YAuGa$_6$ in P4/mmm by r2SCAN => unscreened plasma energy of free electrons 4.68 eV, least unscreened plasma energy over polarisations 3.41 eV, lowest plasmon 13.75 eV, plasmonic quality −ε1/ε2 at 633 nm 0.18, sunlight absorbed by an opaque piece 32 %, daylight through a 10 nm film 15 %
ScRhAu2 in I-4m2 by r2SCAN => unscreened plasma energy of free electrons 4.35 eV, least unscreened plasma energy over polarisations 3.81 eV, lowest plasmon 10.68 eV, sunlight absorbed by an opaque piece 45 %, daylight through a 10 nm film 21 %, width of hyperbolic range 0.00 eV
Mg2Ag9Ga in P4/mmm by r2SCAN => unscreened plasma energy of free electrons 7.72 eV, least unscreened plasma energy over polarisations 7.48 eV, lowest plasmon 7.53 eV, plasmonic quality −ε1/ε2 at 633 nm 3.6, sunlight absorbed by an opaque piece 15 %, daylight through a 10 nm film 48 %
ScIn$_4$ in I4/m by r2SCAN => unscreened plasma energy of free electrons 5.73 eV, least unscreened plasma energy over polarisations 5.39 eV, lowest plasmon 11.77 eV, plasmonic quality −ε1/ε2 at 633 nm 0.37, sunlight absorbed by an opaque piece 27 %, daylight through a 10 nm film 13 %
Ta12W in R-3m by r2SCAN => unscreened plasma energy of free electrons 2.56 eV, least unscreened plasma energy over polarisations 2.20 eV, lowest plasmon 21.57 eV, sunlight absorbed by an opaque piece 39 %, daylight through a 10 nm film 15 %, width of hyperbolic range 0.00 eV
NiGaAl$_4$ in I4$_1$/amd by r2SCAN => unscreened plasma energy of free electrons 5.71 eV, lowest plasmon 15.78 eV, sunlight absorbed by an opaque piece 42 %, daylight through a 10 nm film 17 %, width of hyperbolic range 0.00 eV, mean interband ε2 from 800 to 2500 nm 16
Ca$_2$Pt$_4$Ga$_3$Bi in P$\bar{4}$m2 by r2SCAN => unscreened plasma energy of free electrons 3.81 eV, least unscreened plasma energy over polarisations 3.19 eV, lowest plasmon 12.82 eV, plasmonic quality −ε1/ε2 at 633 nm 0.56, sunlight absorbed by an opaque piece 36 %, daylight through a 10 nm film 30 %
Sc$_2$TiNi$_3$ in Immm by r2SCAN => unscreened plasma energy of free electrons 3.68 eV, least unscreened plasma energy over polarisations 1.98 eV, lowest plasmon 13.76 eV, sunlight absorbed by an opaque piece 43 %, daylight through a 10 nm film 28 %, width of hyperbolic range 0.00 eV
Hf2Pd2Ge in P4/mbm by r2SCAN => unscreened plasma energy of free electrons 4.11 eV, least unscreened plasma energy over polarisations 2.68 eV, lowest plasmon 9.48 eV, sunlight absorbed by an opaque piece 40 %, daylight through a 10 nm film 20 %, width of hyperbolic range 0.00 eV
CoAsTe in Pmn2$_1$ by r2SCAN => unscreened plasma energy of free electrons 1.68 eV, least unscreened plasma energy over polarisations 1.41 eV, lowest plasmon 20.00 eV, interband onset 0.54 eV, sunlight absorbed by an opaque piece 49 %, daylight through a 10 nm film 16 %
MnNiP$_4$ in P2/m by r2SCAN => unscreened plasma energy of free electrons 2.50 eV, least unscreened plasma energy over polarisations 1.13 eV, lowest plasmon 22.23 eV, interband onset 0.54 eV, sunlight absorbed by an opaque piece 50 %, daylight through a 10 nm film 21 %
ScPt$_2$Ga in P6$_3$/mmc by r2SCAN => unscreened plasma energy of free electrons 4.79 eV, least unscreened plasma energy over polarisations 3.80 eV, lowest plasmon 13.22 eV, sunlight absorbed by an opaque piece 43 %, daylight through a 10 nm film 31 %, width of hyperbolic range 0.00 eV
SrCu$_3$Au$_2$ in P6/mmm by r2SCAN => unscreened plasma energy of free electrons 5.98 eV, least unscreened plasma energy over polarisations 4.72 eV, plasmonic quality −ε1/ε2 at 633 nm 0.81, sunlight absorbed by an opaque piece 31 %, daylight through a 10 nm film 39 %, width of hyperbolic range 0.00 eV
Sr$_2$AlO$_4$ in I4/mmm by r2SCAN => unscreened plasma energy of free electrons 1.34 eV, least unscreened plasma energy over polarisations 1.13 eV, lowest plasmon 1.18 eV, width of clear window above plasmon 0.00 eV, plasmonic quality −ε1/ε2 at 633 nm 0.08, sunlight absorbed by an opaque piece 78 %
PdPt2In4 in R-3m by r2SCAN => unscreened plasma energy of free electrons 6.15 eV, least unscreened plasma energy over polarisations 5.41 eV, lowest plasmon 10.21 eV, plasmonic quality −ε1/ε2 at 633 nm 0.78, sunlight absorbed by an opaque piece 29 %, daylight through a 10 nm film 35 %
CaIr2Al3 in Cmcm by r2SCAN => unscreened plasma energy of free electrons 3.68 eV, least unscreened plasma energy over polarisations 3.51 eV, lowest plasmon 16.59 eV, plasmonic quality −ε1/ε2 at 633 nm 0.63, sunlight absorbed by an opaque piece 40 %, daylight through a 10 nm film 45 %
SrRu2Al10 in Cmcm by r2SCAN => unscreened plasma energy of free electrons 2.45 eV, least unscreened plasma energy over polarisations 2.30 eV, lowest plasmon 16.29 eV, sunlight absorbed by an opaque piece 44 %, daylight through a 10 nm film 14 %, width of hyperbolic range 0.00 eV
LaNiIr in P-6m2 by r2SCAN => unscreened plasma energy of free electrons 1.80 eV, least unscreened plasma energy over polarisations 1.65 eV, lowest plasmon 9.94 eV, plasmonic quality −ε1/ε2 at 633 nm 0.03, sunlight absorbed by an opaque piece 42 %, daylight through a 10 nm film 17 %
Hf5C4O in C2/m by r2SCAN => unscreened plasma energy of free electrons 5.13 eV, least unscreened plasma energy over polarisations 4.42 eV, lowest plasmon 21.05 eV, sunlight absorbed by an opaque piece 51 %, daylight through a 10 nm film 51 %, width of hyperbolic range 0.10 eV
Zr$_2$PdAu$_3$Al$_2$ in P3m1 by r2SCAN => unscreened plasma energy of free electrons 3.18 eV, least unscreened plasma energy over polarisations 2.07 eV, lowest plasmon 13.41 eV, sunlight absorbed by an opaque piece 50 %, daylight through a 10 nm film 22 %, width of hyperbolic range 0.00 eV
Mg$_2$MnNbN$_4$ in P2/m by r2SCAN => unscreened plasma energy of free electrons 2.75 eV, least unscreened plasma energy over polarisations 1.99 eV, lowest plasmon 1.00 eV, width of clear window above plasmon 0.00 eV, sunlight absorbed by an opaque piece 69 %, daylight through a 10 nm film 54 %
Mg$_8$Ga$_2$Si in C2/m by r2SCAN => unscreened plasma energy of free electrons 5.23 eV, least unscreened plasma energy over polarisations 4.94 eV, lowest plasmon 12.55 eV, plasmonic quality −ε1/ε2 at 633 nm 0.29, sunlight absorbed by an opaque piece 31 %, daylight through a 10 nm film 10 %
MgRhCuAu in F$\bar{4}$3m by r2SCAN => unscreened plasma energy of free electrons 5.14 eV, plasmonic quality −ε1/ε2 at 633 nm 0.38, sunlight absorbed by an opaque piece 39 %, daylight through a 10 nm film 29 %, mean interband ε2 from 800 to 2500 nm 31
TaNi$_2$Zn in P4/mmm by r2SCAN => unscreened plasma energy of free electrons 5.50 eV, least unscreened plasma energy over polarisations 4.71 eV, lowest plasmon 15.78 eV, plasmonic quality −ε1/ε2 at 633 nm 0.32, sunlight absorbed by an opaque piece 37 %, daylight through a 10 nm film 27 %